Y2NiSb [Pnma] was studied in r²SCAN, where its electric field gradient Vzz at Ni equals 8.29 ×10²¹ V/m², its asymmetry parameter of the electric field gradient at Ni equals 0.39, its Ni quadrupolar coupling magnitude equals 32.5 MHz, its highest Ni NQR frequency equals 16.6 MHz, its electric field gradient Vzz at Sb equals 6.07 ×10²¹ V/m² and its asymmetry parameter of the electric field gradient at Sb equals 0.50.

Within r2SCAN+U, TlAc2CoO6 [P4mm] is found to have an electric field gradient Vzz at Tl of -0.65 ×10²¹ V/m², an asymmetry parameter of the electric field gradient at Tl of 0.00, an electric field gradient Vzz at Co of 18.4 ×10²¹ V/m², an asymmetry parameter of the electric field gradient at Co of 0.00, a Co quadrupolar coupling magnitude of 187 MHz and a highest Co NQR frequency of 40.0 MHz.

Within r²SCAN, RbBeF3 [P212121] is found to have an electric field gradient Vzz at Rb of 4.01 ×10²¹ V/m², an asymmetry parameter of the electric field gradient at Rb of 0.60, a Rb quadrupolar coupling magnitude of 12.9 MHz, a highest Rb NQR frequency of 6.85 MHz, an electric field gradient Vzz at Be of -0.38 ×10²¹ V/m² and an asymmetry parameter of the electric field gradient at Be of 0.71.

Ba3Fe2Sn7 [Cmmm] was studied in r²SCAN, where its electric field gradient Vzz at Fe equals -1.63 ×10²¹ V/m² and its asymmetry parameter of the electric field gradient at Fe equals 0.53.

Within r²SCAN, Ba2PdGa3Al4 [P-4m2] is found to have an electric field gradient Vzz at Ba of -2.58 ×10²¹ V/m², an asymmetry parameter of the electric field gradient at Ba of 0.70, a Ba quadrupolar coupling magnitude of 14.7 MHz, a highest Ba NQR frequency of 7.94 MHz, an electric field gradient Vzz at Pd of 1.21 ×10²¹ V/m² and an asymmetry parameter of the electric field gradient at Pd of 0.00.

Hf4IrCu [Cmmm] was studied in r²SCAN, where its electric field gradient Vzz at Cu equals -4.34 ×10²¹ V/m², its asymmetry parameter of the electric field gradient at Cu equals 0.07, its Cu quadrupolar coupling magnitude equals 23.1 MHz and its highest Cu NQR frequency equals 11.5 MHz.

Within r2SCAN+rVV10, Cs2Hg2PtBr8 [C2/m] is found to have an electric field gradient Vzz at Cs of -5.58 ×10²¹ V/m², an asymmetry parameter of the electric field gradient at Cs of 0.70, a Cs quadrupolar coupling magnitude of 0.463 MHz and a highest Cs NQR frequency of 0.094 MHz.

LaV2Ir2 [I4/mmm] was studied in r²SCAN, where its electric field gradient Vzz at La equals 3.33 ×10²¹ V/m², its asymmetry parameter of the electric field gradient at La equals 0.00, its La quadrupolar coupling magnitude equals 16.6 MHz, its highest La NQR frequency equals 3.55 MHz, its electric field gradient Vzz at V equals 1.54 ×10²¹ V/m² and its asymmetry parameter of the electric field gradient at V equals 0.00.

Zr4NbC4 [I4/m] was studied in r²SCAN, where its electric field gradient Vzz at Zr equals 5.22 ×10²¹ V/m², its asymmetry parameter of the electric field gradient at Zr equals 0.36, its Zr quadrupolar coupling magnitude equals 22.2 MHz, its highest Zr NQR frequency equals 6.51 MHz, its electric field gradient Vzz at Nb equals 20.2 ×10²¹ V/m² and its asymmetry parameter of the electric field gradient at Nb equals 0.00.

Within r²SCAN, Ni2Pt3Cu [P4/mmm] is found to have an electric field gradient Vzz at Ni of 3.77 ×10²¹ V/m², an asymmetry parameter of the electric field gradient at Ni of 0.00, a Ni quadrupolar coupling magnitude of 14.8 MHz, a highest Ni NQR frequency of 7.39 MHz, an electric field gradient Vzz at Cu of -0.60 ×10²¹ V/m² and an asymmetry parameter of the electric field gradient at Cu of 0.00.

Within r²SCAN, TlBaScF6 [P312] is found to have an electric field gradient Vzz at Sc of 0.175 ×10²¹ V/m², an asymmetry parameter of the electric field gradient at Sc of 0.00, a Sc quadrupolar coupling magnitude of 0.932 MHz, a highest Sc NQR frequency of 0.200 MHz, an electric field gradient Vzz at F of -2.89 ×10²¹ V/m² and an asymmetry parameter of the electric field gradient at F of 0.90.

Ni15Ge4Si [P4/mmm] was studied in r²SCAN, where its electric field gradient Vzz at Si equals -0.37 ×10²¹ V/m² and its asymmetry parameter of the electric field gradient at Si equals 0.00.